| Compound | Space group | Theory | Result | measured |
|---|---|---|---|---|
| Nb3MoW | Cmcm | DFT-HSE06 | atomic volume 16.8 A^3/atom | - |
| Co3Ga2Ge | Cmmm | DFT-r2SCAN | formation energy per atom -0.12 eV atom⁻¹ | - |
| AlB2-type ScB2 | - | HSE12s | computed E_g 0.00 eV | band gap 0 eV (a metal, no gap) |
| In2SrS2Se2 | Cccm, #66 | DFT-r2SCAN | computed lowest direct band-gap energy E_dir 2.494 eV | - |
| Mg2Pd3Ga | P-3m1 | DFT-r2SCAN | (ρλ)_c 9.531 10⁻¹⁶ Ω m² | - |
| RbCs3Se2 | P-4m2, #115 | DFT-r2SCAN | formation energy per atom -1.27 eV atom⁻¹ | - |
| NbZr2TiN4 | Pmm2 | MS2 | mean density of states in a window of roughly ±0.2 eV centred on E_F 0.400 states/eV per atom | - |
| Ni4TiGe3 | Im-3m | DFT-HSE06 | computed E_g 0.00 eV | - |